Computed values

formula & case & method & remark & length of the shortest carbon–oxygen bond [angstrom] & longest C-O bond distance [angstrom] & C–C bond length [angstrom] & adsorbate–substrate bond distance d(C–N) [angstrom] & Δz above the uppermost heavy atom of the adsorbate-free surface [angstrom] \\
\hline
a-Si2N2O with 1.7 NH2/nm², 3.4 OH/nm² and 3.4 NH/nm² & C atom (in C2HF3O2; bonded to 2 O and C, and to N of the surface) of reacted CF3COOH (inserted into a surface Si-N bond), 0.85 nm⁻² coverage & r2SCAN+rVV10 & one small patch, and a learned potential made the glass; the surface is metastable, as it has a lower form; other products may be lower & 1.40 & 1.42 & 1.58 & 1.41 & -0.2 \\